an isolated pair of neutral Se and Hg atoms, lowest electronic state found, spin-unrestricted
functional: scalar-relativistic r2SCAN
remark: spin-contaminated, so the true ground state's may differ
number of unpaired electrons (n_α − n_β) at r = 0.35 Å: 0.00
number of unpaired electrons (n_α − n_β) at r = 0.6 Å: 0.00
number of unpaired electrons (n_α − n_β) at r = 0.7 Å: 0.00

zincblende boron phosphide [F4̄3m, No. 216], As_B defect, q = +2
functional: DFT (PBEsol)
remark: from a small supercell, whose images affect the defect strongly
onsite force constant Φ_ii of the arsenic atom along any direction: 20.9 eV/Å²

CH(ads) on Ir(211), slab cell with a surface area of 1.09 nm²
functional: rev-vdW-DF2
remark: lies above a mixture of thinner and denser layers in rev-vdW-DF2
work function Φ at 13.7 nm⁻²: 3.74 eV
mean atoms-in-molecules (Bader) net charge per adsorbate at 13.7 per square nanometre: -0.30 e

amorphous indium gallium zinc oxide with an atomic ratio of In:Ga:Zn = 1:3:2, Ga atom (bonded to 5 O at 1.82 to 2.01 Å), quenched sample no. 3, free of defects
functional: DFT (r2SCAN)
remark: such values missed their lab check; a learned potential made the glass
NQCC C_Q for Ga-71: -16.8 MHz
EFG asymmetry parameter η: 0.48

Cu(111) surface carrying 9.1 adsorbed nitrogen atoms per nm², with no termination before adsorption, reaction N(g) → N(surface), 0.66 nm² slab cell
functional: rev-vdW-DF2//r2SCAN+rVV10
remark: r2SCAN+rVV10 missed its lab check; a rebuilt layer, which a real surface needn't reach
mean energy change of the reaction on going from zero to this coverage: -4.22 eV

baddeleyite-type hafnium oxide, Si_Hf–Sr_Hf complex, charge -2, C1 symmetry, atom: the defect's Si, with 4 O as neighbours
functional: DFT (r2SCAN)
largest eigenvalue of the on-site force-constant matrix (all other atoms held fixed): 41.8 eV/Å²
middle eigenvalue of the on-site force-constant matrix with all other atoms held fixed: 38.5 eV/Å²
on-site IFC (softest axis, other atoms fixed): 31.9 eV/Å²

Al substituting for Si at the Σ5 (310)[001] symmetric tilt grain boundary in fluorite NiSi2, substituting for Si 2.5 Å from the boundary plane, one solute atom per 0.92 nm²
functional: DFT (r2SCAN)
remark: not checked against measurements
segregation energy relative to a substitutional site in bulk NiSi₂ (negative = favorable segregation): 0.21 eV

4H-silicon carbide, Ru_C defect, 4H, C k site, neutral defect, directionally averaged
functional: PBEsol (partly with r2SCAN force constants) + T-matrix and Boltzmann transport
remark: the same calculation in r2SCAN missed its lab check; from a small supercell, whose images affect the defect strongly
lattice thermal conductivity (LTC) with 1 × 10^17 defects/cm^3 at T = 300 K: 421 W/(m K)
phonon heat conductivity for 1 × 10¹⁸ defects per cubic centimetre at 300 K: 405 W/(m K)
lattice thermal conductivity (LTC) with 1 × 10^19 defects/cm^3 at T = 300 K: 322 W/(m K)
κ_ph (T = 300 K, N_def = 1 × 10²⁰ cm⁻³): 143 W/(m K)

Ru₂MgSc₃ [P4/mmm, No. 123], r2SCAN lattice parameters and atomic positions
functional: HSE06 + Boltzmann transport with a constant relaxation time
remark: the same calculation in r2SCAN missed its lab check on Hall coefficients for a constant mean free path
weak-field ordinary Hall coefficient at 295 K with the magnetic field along the a axis: 2.90 ×10⁻¹⁰ m³/C
ordinary Hall coefficient R_0 in the low-field limit (T = 295 K, H ∥ c, negative for electrons): -0.251 ×10⁻¹⁰ m³/C
low-field ordinary Hall constant at 295 K, averaged over field directions (positive if hole-like): 1.85 ×10⁻¹⁰ m³/C

Sb-for-W substitution in a freestanding 2H-phase WSe₂ monolayer
functional: r2SCAN+rVV10
remark: a lower bound, as the guest's own compounds aren't counted; not checked against measurements
zero-charge defect formation energy, tungsten-rich growth conditions, solid Sb as reference phase: 4.64 eV
zero-charge defect formation energy, selenium-rich growth conditions, solid Sb as reference phase: 3.02 eV

the gas-phase ion-pair formation e⁻ + RhCp(C2H4)(CO) → Rh(C2H4)(CO)⁺ + Cp⁻ + e⁻
functional: ωB97M-V//ωB97X-D3(BJ)
remark: not checked against measurements; a ground state's spin is unsure
reaction threshold energy from thermochemistry at 0 K: 8.98 eV

decomposition of adsorbed Al(CH₂CHCH₂)(CH₃)₂ to adsorbed Al(CH₂CHCH₂)(CH₃) and adsorbed CH₃ on Al/Co-terminated CoAl(110)
functional: harmonic transition-state theory on rev-vdW-DF2
remark: this method missed its lab check on barriers; the path may not begin at the reactant's pose
300 °C reverse rate constant per site at unit coverages, log10(k/s⁻¹): 5.3
log10 of the probability of reaction per surface impingement from the gas at 300 °C: 0.0

Cl-covered Si(001)-2×1, reaction SiH4(g) + Cl* → SiH3* + HCl(g) (exchange with a surface group; the two bonds swap partners) at a surface Si atom, 2.36 nm² cell
functional: rev-vdW-DF2//r2SCAN+rVV10
remark: not checked against measurements; other bonds change too
energy barrier measured from the adsorbed state: 1.78 eV
apparent barrier referenced to separated reactants: 1.67 eV
barrier for the back reaction of the adsorbed products: 0.96 eV

wurtzite GaN alloyed with Gd at 8.33% of the cation sites, (0001) growth plane, -2% biaxial strain, one quasi-random Ga₄₄Gd₄N₄₈ simulation cell, free of domain walls
functional: r2SCAN+rVV10
remark: not checked against measurements
stiffness matrix element C11: 344 GPa
stiffness matrix element C12: 159 GPa
stiffness matrix element C13: 120 GPa
stiffness matrix element C33: 371 GPa
stiffness matrix element C44: 78 GPa

amorphous Ga-Zn oxide (Ga:Zn = 1:2), O atom (bonded to 4 Zn; 3.30 Å from the defect) at an O vacancy holding one H (charge +1; as H on metal; the missing O was bonded to 2 Ga and 1 Zn; nearest metals Ga at 1.7 Å, Zn at 2.9 Å, Ga at 3.0 Å, Zn at 3.4 Å and Zn at 3.4 Å)
functional: DFT (r2SCAN)
remark: not checked against measurements; a learned potential made the glass; without the cell's charged background, about 0.2 eV higher per unit of positive charge; with the core hole its sign may differ
initial-state oxygen 1s core-electron binding energy minus its mean value in the film without defects: 0.01 eV
O 1s binding energy shift without final-state effects, relative to the same atom in the absence of the defect: -0.10 eV

CH₃N* decomposition to CH₂N* + H* on the Si termination of C49-TiSi₂(021) in the a < c < b cell setting
functional: optB88-vdW//rev-vdW-DF2
remark: not checked against measurements
reaction energy with each species adsorbed separately: 0.31 eV

gas-phase reaction Pb(NMe2)3 → Pb(NMe2)2 + NMe2
functional: a collision-limit estimate on PBE0-D3(BJ)
remark: not checked against measurements
log10 of the upper-bound first-order rate constant (s⁻¹) in the high-pressure limit at 200 °C: 12.2

ZrO₂ in the tetragonal P42/nmc structure with Y replacing 6.25% of the cations, charge-balanced by vacancies on 1.56% of the O sites, film constrained in plane to the (111) net of the polar phase, biaxially strained by 0%, own lowest-energy orientation, alloy modeled by one Zr₃₀Y₂O₆₃ SQS
functional: DFT (PBEsol)
remark: not checked against measurements
⟨ε_∞⟩: 5.49

gas-phase dissociative electron attachment e⁻ + GeH2MeCl → GeHMeCl + H⁻
functional: CCSD(T)//ωB97X-D3(BJ)
remark: not checked against measurements
reaction threshold energy from thermochemistry at 0 K: 2.85 eV

ZrCp(NMe2)3 adsorbed on fluorinated α-Al2O3(0001), with 15.3 bridging F per nm², undissociated, 0.73 molecules/nm²
functional: r2SCAN+rVV10
remark: not checked against measurements
adsorption energy, negative when adsorption is favourable: -0.60 eV

α-quartz silica, B_Si–N_O complex, charge -1, spin 1/2, about C1 symmetry, nucleus: Si with 4 O at 1.58 to 1.63 Å, 3.71 Å from the atom with the most spin
functional: hybrid DFT (HSE06)
atomic spin population (Voronoi partitioning): 0.002 electrons
p contribution to the site's PAW-sphere spin magnetisation: 0.001 electrons
d-projected spin magnetization within the atom's PAW sphere: 0.001 electrons

(0001) surface of β-Si₃N₄ with NH₂ and NH coverages of 6.0 and 6.0 nm⁻², C atom (in C9H21O3Ti; bonded to 3 H and C; one of 6 alike) of the adsorbed product of the step N-H* + Ti(OiPr)4 → N-Ti(OiPr)3* + iPrOH, θ = 0.67 nm⁻²
functional: r2SCAN ΔSCF on r2SCAN+rVV10 geometries
remark: its lab check passed, but had no case like this; the product may have lower forms
C 1s core ionization energy (relative to the vacuum level of the surface with no adsorbate, calibrated using one experimental peak): 289.20 eV

TiAl3-type Pd₃Ta, r2SCAN lattice parameters and atomic positions
functional: r2SCAN + Boltzmann transport with a constant mean free path
remark: this method missed its lab check
apparent charge-carrier density from the modulus of the mean Hall constant at 295 K: 3.12 ×10²² cm⁻³
295 K Hall mobility per nm of MFP: 1.34 cm2/V·s

near-interface hydrogen interstitial in a-HfO₂/ML-WSe₂, 0.3 Å into the monolayer WSe2 from interface 1, bonded to 1 O at charge +1, bonded to 1 Hf at charge -1
functional: HSE06+D3(BJ)
remark: one site in one model; one charge is only metastable; its depth differs with its charge; this method missed its lab check
defect level (+1/0) above the valence band edge of monolayer WSe₂: 2.67 eV
transition level below conduction band of monolayer WSe2 (+1/0): -0.93 eV
trap energy E_T − E_V for the +1/0 transition, with respect to the a-HfO₂ valence band: 5.04 eV
E_C − E_t (+1/0, a-HfO₂): 0.52 eV